Computed values

Within HSE06, ordered Mg$_{0.75}$Zn$_{0.25}$Te in I$\bar{4}$2m is found to have a theoretical band gap of 3.00 eV.

Within r²SCAN, Nb$_5$Bi(1 0 2) surface in P4$_2$/mmc is found to have a surface energy of 2.04 J/m².

Within Meep, on r²SCAN with the gap of HSE06, lithium borocarbide in P6$_3$/mmc is found to have a wire-grid extinction ratio at 248 nm of 20.4 dB and a wire-grid transmittance at 248 nm of 46 %.

ZrCuSiAs-type LaZnAsO was studied in r²SCAN, where its formation energy equals -2.09 eV per atom.

Mg$_3$Ge$_9$B$_{36}$C in R3m was studied in TASK, where its theoretical excess of the least direct gap over the band gap in TASK equals 0.00 eV.

Y$_4$GaTe$_3$ in P2/c was studied in r²SCAN+rVV10, where its width of the hyperbolic range of photon energy equals 0.00 eV, its chroma C* equals 7, its lightness L* equals 65, its redness a* equals 0.00, its yellowness b* equals 7 and its least plasma energy over polarisations equals 2.82 eV.

Within r²SCAN+rVV10, K$_2$SnP$_2$S$_6$ in P$\bar{3}$ is found to have a formation energy of -0.77 eV per atom.

germanium disulfide in Ibam was studied in r²SCAN+rVV10, where its density equals 2.94 g/cm³, its energy above competing phases equals 39 meV/atom and its cohesive energy equals 3.77 eV/atom. Experiment gives GeS2 (orthorhombic, Fdd2) a density of 3.01 g/cm³ (298 K). Experiment gives GeS2 (phase not stated) a cohesive energy of 3.63 eV per atom (heats of formation).